Compound	Symmetry	System	Theory	Remark	Result
diffusion of the pair of substitutional S and a vacancy on Al sites along the Σ5 (310)[001] symmetric tilt grain boundary in CsCl-type IrAl	-	-	PBEsol	not checked against measurements	migration activation energy E$_a$,m parallel to [001] 1.85 eV
diffusion of the interstitial O along the coincidence interface of Si-terminated CoSi2(111) with β-Si3N4(0001)	-	surface cell ratio 4:1, misorientation 0°, ε1 = -1.2% and ε2 = -1.2% in Si$_3$N$_4$	r²SCAN	this method missed its lab check; an idealized interface; depends on the coverage, as the cell is narrow	migration activation energy E$_a$,m parallel to [$\bar{1}$01] 2.95 eV; migration activation energy E$_a$,m parallel to [1$\bar{2}$1] 2.95 eV; lowest-direction migration energy relative to bulk 1.80 eV; migration barrier in the easiest direction minus the bulk's, plus the segregation energy -0.57 eV
WC	P$\bar{6}$m2	Au diffusion via vacancies, on the C sublattice, in a pair with one C vacancy	RPBE on r2SCAN geometries	not checked against measurements; an upper bound; activation energies built on it missed their lab check	in-plane migration barrier, (001) plane 3.77 eV; upper bound on the 3D migration barrier 4.60 eV; energy of the highest solute–vacancy exchange transition state above the lowest-energy solute–vacancy pair 1.82 eV
zinc-blende GaP	F-43m	Co migration by the interstitial mechanism, path: the lowest for long-range travel, charge +1	HSE06	not checked against measurements	activation energy for migration 0.65 eV
Ta$_2$N	P$\bar{3}$1m	migration of the Mo interstitial	RPBE on r2SCAN geometries	not checked against measurements	in-plane migration barrier, (001) plane 1.82 eV; 3D migration barrier 1.96 eV
HfB$_2$	P6/mmm	Zr diffusion via vacancies, on the Hf sublattice, in a pair with one Hf vacancy	RPBE on r2SCAN geometries	not checked against measurements; activation energies built on it missed their lab check	in-plane migration barrier, (001) plane 6.35 eV; upper bound on the 3D migration barrier 8.68 eV; energy of the highest solute–vacancy exchange transition state above the lowest-energy solute–vacancy pair 6.32 eV
Al$_3$Ni$_2$	P$\bar{3}$m1	Ge diffusion via vacancies, initial configuration Ge on Ni site plus V(Ni), ground-state pair has Ge shifted to the Al site	r²SCAN	not checked against measurements; an upper bound; activation energies built on it missed their lab check	in-plane migration barrier, (001) plane 2.94 eV; upper bound on the 3D migration barrier 3.14 eV; energy of the highest solute–vacancy exchange transition state above the lowest-energy solute–vacancy pair 1.88 eV
in-plane diffusion of the H interstitial within the (011) twin boundary in C54 TiSi$_2$	-	a < b < c	r²SCAN	not checked against measurements	migration activation energy E$_a$,m parallel to [100] 0.91 eV; migration activation energy E$_a$,m parallel to [01$\bar{1}$] 0.84 eV; lowest-direction migration energy relative to bulk 0.45 eV; migration barrier in the easiest direction minus the bulk's, plus the segregation energy 0.00 eV
NbN	P-6m2	Fe migration by the vacancy mechanism, on Nb's site, paired with a vacancy of Nb	optB86b-vdW on r2SCAN geometries	not checked against measurements; activation energies built on it missed their lab check	in-plane migration barrier, (001) plane 2.45 eV; upper bound on the 3D migration barrier 3.48 eV; energy of the highest solute–vacancy exchange transition state above the lowest-energy solute–vacancy pair 1.56 eV
IrO$_2$	P4$_2$/mnm	Mn diffusion via vacancies, on the Ir sublattice, in a pair with one Ir vacancy	PBEsol on r2SCAN geometries	not checked against measurements; a saddle isn't fully relaxed; a lower path may be missing; activation energies built on it missed their lab check	3D migration barrier 4.31 eV; energy of the highest solute–vacancy exchange transition state above the lowest-energy solute–vacancy pair 2.93 eV
Ti$_2$N	P4$_2$/mnm	Ir diffusion via vacancies, on the Ti sublattice, in a pair with one Ti vacancy	r²SCAN	not checked against measurements; activation energies built on it missed their lab check	in-plane migration barrier, (001) plane 2.33 eV; upper bound on the 3D migration barrier 2.36 eV; energy of the highest solute–vacancy exchange transition state above the lowest-energy solute–vacancy pair 2.18 eV
TaN	P$\bar{6}$2m	migration of the Ti interstitial	optB86b-vdW on r2SCAN geometries	not checked against measurements	energy barrier for migration parallel to [001] 1.20 eV; 3D migration barrier 1.22 eV